Calculated properties

Q: What does r2SCAN+rVV10 give for the band of the Zn-C stretch of CH2 bonded to C and Zn (one mode per cell) at the reacting site after the step ZnEt2 → ZnEt* + Et* on clean Mo(110) (computational cell 1.1 nm² in area) (remark: such values missed their lab check in r2SCAN+rVV10; the product may have lower forms)?
A: The harmonic frequency is 505 cm^-1 and the harmonic frequency with H replaced by D is 463 cm^-1.